DFT results

Formula  Symmetry  Case  Method  Remark  Result
Ir3Si5  #14  Fe_i defect  r²SCAN, against HSE06's band edges  -  depth of the donor charge transition level from the CBM 1.14 eV; min(ET − EV, EC − ET) for the deepest defect level 0.35 eV
HgMgTe2  #160  C_i defect  r²SCAN+rVV10, against HSE06's band edges  -  depth of the donor charge transition level from the CBM 0.61 eV; min(ET − EV, EC − ET) for the deepest defect level 0.42 eV
MoIn6O12  #148  Ni_In defect  r²SCAN, against HSE06's band edges  -  depth of the donor charge transition level from the CBM 2.36 eV; EA − EV 2.08 eV; min(ET − EV, EC − ET) for the deepest defect level 1.59 eV
Gd2S3-type yttrium oxide  -  Zn_Y defect  r²SCAN, against HSE06's band edges  -  depth of the donor charge transition level from the CBM 3.22 eV; EA − EV 1.19 eV; min(ET − EV, EC − ET) for the deepest defect level 1.19 eV
Al5La3O12  #230  C_i defect  r²SCAN, against HSE06's band edges  -  depth of the donor charge transition level from the CBM 1.29 eV; min(ET − EV, EC − ET) for the deepest defect level 2.48 eV
Ca3MgO4  Cmmm  interstitial Se  r²SCAN, against HSE06's band edges  -  depth of the donor charge transition level from the CBM 3.84 eV; EA − EV 4.18 eV; min(ET − EV, EC − ET) for the deepest defect level 1.77 eV
Mg2GeSiN4  #31  Pt_Si defect  r²SCAN, against HSE06's band edges  -  depth of the donor charge transition level from the CBM 2.63 eV; EA − EV 2.20 eV; min(ET − EV, EC − ET) for the deepest defect level 1.77 eV
Cd3Hg2SeS4  #119  In_Hg defect  a hydrogen-like model (on r²SCAN+rVV10's band mass)  a hydrogen-like estimate  depth of the donor charge transition level from the CBM 0.01 eV; min(ET − EV, EC − ET) for the deepest defect level 0.01 eV
ZnCu2GeTe4  #82  Br_i defect  r²SCAN, against HSE06's band edges  -  depth of the donor charge transition level from the CBM 0.20 eV; min(ET − EV, EC − ET) for the deepest defect level 0.20 eV
Y3BiO6  R-3  interstitial Ni  r²SCAN, against HSE06's band edges  -  depth of the donor charge transition level from the CBM 2.22 eV; EA − EV 2.27 eV; min(ET − EV, EC − ET) for the deepest defect level 1.62 eV
Ag2CuPSe4  I-4  interstitial Ga  a hydrogen-like model (on r²SCAN's band mass)  a hydrogen-like estimate  depth of the donor charge transition level from the CBM 0.01 eV
hexagonal lanthanum oxide  #164  Na_i defect  r²SCAN, against HSE06's band edges  -  depth of the donor charge transition level from the CBM 0.21 eV; min(ET − EV, EC − ET) for the deepest defect level 0.21 eV